First-principles data

formula, symmetry, method, m_orb(Cr) for M ∥ b [Bohr magnetons], chromium orbital moment m_orb for S ∥ a [Bohr magnetons]
Na₃ScCr₂S₆, C2/m, r2SCAN + spin-orbit coupling, -0.017, -0.017